oxygen vacancy, amorphous InGaZnO4, 270 K/ps cooling, averaged over sites by HSE06 (relaxed in HSE06) (remark: a learned potential made the glass; not checked against measurements; the RPA puts such levels lower in energy; some of its traps are shallow in r2SCAN, and may ionise in a larger cell) → transition level below conduction band (+2/0, after any downhill hop at each charge) -0.11 eV
chlorine incorporated in place of oxygen in an amorphous Ga-Zn-O network (Ga-to-Zn ratio of 1 to 2), first shell of the O site before the defect is introduced: Ga at 1.85 Å, Zn at 2.01, 2.01 and 2.10 Å by HISS (remark: a learned potential made the glass; not checked against measurements; one site in one model; one of its charges may have a lower form; may include the glass's own relaxation; the ion has left its site, so it's more like an interstitial near a neutral vacancy; includes a lasting rearrangement of the glass) → transition level below conduction band (+1/-1) 0.27 eV
a-In2O3:O_i, where at net charge 0 the defect is a peroxide dumbbell, its two O ends bound to In at 2.12/2.20 Å and 2.17/2.21 Å respectively by DFT (r2SCAN) (remark: a learned potential made the glass; not checked against measurements, and a related check on crystals missed; the RPA puts such levels lower in energy; one site in one model; includes a lasting rearrangement of the glass) → transition level below conduction band (0/-2) 0.76 eV